DFT results

AM05 predicts that Ga4N3As [P3m1] (+3% biaxial strain parallel to (10-10), zero out-of-plane strain) has a calculated Eg of 0.00 eV.
AM05 predicts that Ti4TaCN4 [P3m1] (remark: doubtful: it includes the strain energy of another functional's geometry) has a ΔHf of -1.19 eV/atom.
PBEsol predicts that InNaRb2Cl4 [P2/m] (remark: without LO-TO splitting) has an ω_max(Γ) of 164 cm-1.
SOGGA gives Pt3Sc2Ca [P4/mmm] a mean atomic volume of 18.3 Å^3/atom.
LDA gives TiRhCu2 [I4/mmm] a mean atomic volume of 12.4 Å^3/atom.
HISS+SOC gives ordered In0.25Ga0.75As0.25Sb0.75 [Cm] (at p = 6 GPa) a calculated Eg of 0.00 eV.
revTPSS gives NbZrN2 [P4/mmm] (+2.25% [110]/[001] shear strain) a mean density of states in a window of roughly ±0.2 eV centred on EF of 0.447 states/eV per atom, a mean carrier speed at the Fermi energy of 8.307 10⁵ m/s, a strain energy per atom of 1.726 meV atom⁻¹ and a shear stress τ of 2.239 GPa.
HSE06 predicts that Sn2Pb3GeTe6 [P1] (remark: doubtful) has an electron band mass of 0.18 mₑ.